Computed values

We ran r2SCAN+rVV10 with HSE06 band edges on Ba$_2$MgWO$_6$ (110) on top of GaAs (110) and found that its ΔE$_v$ (Ba$_2$MgWO$_6$ relative to GaAs) is -3.21 eV and its ΔE$_c$ (Ba$_2$MgWO$_6$ relative to GaAs) is -0.225 eV.